According to rev-vdW-DF2//r2SCAN+rVV10, the reaction O-[C6H11]* + MoO2Cl2 → O-MoOCl2(O[C6H11])* at a full inhibitor layer of 3-hexyne (bound by hexyne + H* → C6H11*; 2.5 per nm²), less one molecule per cell, on a-HfO₂ with an OH site density of 6.7 sites/nm² (1.19 nm² cell) (remark: not checked against measurements; one patch of a glass that a learned potential made) has an energy change of reaction from isolated reactants to adsorbed products of -0.64 eV. At the optB88-vdW//r2SCAN+rVV10 level, the reaction [C6H6N]* + Ru(cymene)(chd) → [C6H6N]Ru(cymene)* + chd (Ru(cymene)(chd) = (1,3-cyclohexadiene)(p-cymene)ruthenium) at a full inhibitor layer of aniline (bound by aniline → C6H6N* + ½ H2; 4.5 per nm²), less one molecule per cell, on clean (100) surface of TiN (1.78 nm² cell) (remark: not checked against measurements) shows a reaction energy from the separated reactants to the separated products of 1.81 eV. At the rev-vdW-DF2//r2SCAN+rVV10 level, the reaction [C6H5FN]* + MoCl5 → Cl* + [C6H5FN]MoCl4* at a full inhibitor layer of FC6H4NH2 (bound by FC6H4NH2 → C6H5NF* + ½ H2; 2.7 per nm²) on bare tungsten(110) (1.48 nm² cell) (remark: not checked against measurements) shows an energy change of reaction from isolated reactants to adsorbed products of -1.53 eV. At the optB88-vdW//r2SCAN+rVV10 level, the reaction Mo(PhEt)2 → Mo(PhEt)* + PhEt (Mo(PhEt)2 = bis(ethylbenzene)molybdenum) on bare a-Al₂O₃ (1.11 nm² cell) (remark: not checked against measurements; one patch of a glass that a learned potential made) shows a reaction energy from the separated reactants to the separated products of -0.16 eV. According to rev-vdW-DF2//r2SCAN+rVV10, the reaction Ru(tmm)(CO)3 → Ru(tmm)(CO)2* + CO (Ru(tmm)(CO)3 = tricarbonyl(trimethylenemethane)ruthenium) at a full inhibitor layer of (tert-butyl)(dimethylamino)dimethylsilane (bound by SiMe2(tBu)(NMe2) + H* → SiC6H15* + C2H7N; 0.7 per nm²) on model SiOCH: methylated a-SiO₂, 2.8 Si-CH₃ nm⁻², 1.4 OH nm⁻² (1.45 nm² cell) (remark: not checked against measurements; one patch of a glass that a learned potential made; the slab may have a lower form) has a reaction energy from the separated reactants to the separated products of 1.47 eV. According to r2SCAN+rVV10, the reaction HfCl4 → HfCl3* + Cl* at a full inhibitor layer of (dimethylamino)trimethylsilane (bound by SiMe3(NMe2) → SiC3H9* + C2H6N*; 1.1 per nm²) on Mo(110)-(2×1)-O (0.5 ML, threefold hollow sites) (1.82 nm² cell) (remark: not checked against measurements) has an energy change of reaction from isolated reactants to adsorbed products of -1.65 eV. According to rev-vdW-DF2//r2SCAN+rVV10, the reaction Ru(dmbd)(CO)2* + H2 → RuH(dmbd)(CO)2* + H* (with that H on an atom that held the fragment) on amorphous MoO3 with 4.1 OH per nm² (a model of molybdenum's native oxide), carrying the product of Ru(dmbd)(CO)3 → Ru(dmbd)(CO)2* + CO (1.46 nm² cell) (remark: not checked against measurements; a structure isn't fully relaxed; its electronic state is in doubt; one patch of a glass that a learned potential made; the precursor's own reaction is doubtful; the reference surface relaxed to a lower form) has an energy change of reaction from isolated reactants to adsorbed products of -0.63 eV. At the r2SCAN+rVV10 level, the reaction [C4H9S]* + HfCl4 → Cl* + [C4H9S]HfCl3 at a full inhibitor layer of butanethiol (bound by BuSH → C4H9S* + ½ H2; 5.7 per nm²) on (2×2) oxygen-covered Ru(0001) surface (¼ ML in threefold hcp sites) (1.76 nm² cell) (remark: not checked against measurements) shows a reaction energy from the separated reactants to the separated products of 1.66 eV.